Calculated properties

1. low-density non-crystalline InGaZnO4 (mass density 4.75 g/cm³), O atom (bonded to 1 In and 2 Ga; to 1 In, 1 Ga and 1 Zn without the defect; 1.76 Å from the defect) at an O vacancy (charge 0; the missing O was bonded to 2 In, 1 Ga and 1 Zn; nearest metals Ga at 2.0 Å, Zn at 2.5 Å, In at 2.6 Å, In at 2.9 Å and Zn at 3.3 Å): LAK on r2SCAN geometries (remark: such values missed their lab check; a learned potential made the glass; the sign means little, as η is near 1) ¹⁷O NMR quadrupolar coupling parameter C_Q 5.21 MHz
2. gaseous SnEt4, name: tetraethyltin: binary-encounter-Bethe (BEB) theory on Hartree-Fock orbitals with an ωB97M-V threshold (remark: not checked against measurements) total electron-impact ionization cross section at 10 eV 0.661 Å², total electron-impact ionization cross section at 12 eV 1.83 Å², total electron-impact ionization cross section at 15 eV 4.21 Å², total electron-impact ionization cross section at 20 eV 10.3 Å², total electron-impact ionization cross section at 30 eV 19.0 Å², total electron-impact ionization cross section at 50 eV 25.9 Å²
3. monoclinic HfO2 [P21/c], Ni at an interstitial site, charge +1, spin 1/2, about Ci symmetry, nucleus: O with 1 Ni at 1.99 Å and 3 Hf at 2.11 to 2.16 Å, 1.99 Å from the atom with the most spin, mean of 2 alike: r2SCAN on HSE06 geometries oxygen-17 quadrupole coupling constant (QCC) 2.09 MHz, site spin magnetisation (Voronoi-cell integration) 0.044 electrons
4. the reaction SiICH2CHCH2* → SiCH2CHCH2* + I* on Co/Si-terminated CoSi(100): rev-vdW-DF2 r(Si···I) of the scissile bond in the transition structure 4.05 Å, imaginary frequency of the transition state (magnitude, rigid slab) 21 cm^-1, net Bader charge on the adsorbate in the activated complex -0.12 e, zero-point vibrational energy correction to the forward reaction barrier -0.01 eV